First-principles data

| compound | symmetry | method | lowest optical-branch frequency at the BZ center (negative for an imaginary mode) [cm-1] |
|---|---|---|---|
| Pd$_{3}$AuZn$_{4}$ | P4/mmm | PBEsol | 54.01 |